crystal & space group & system & method & distance between K and its nearest neighbor Al in the +1 charge state [Å] \\
\hline
InAl3As4 & #215 & interstitial potassium atom (K_{i}), ordered alloy & r2SCAN & 2.76 \\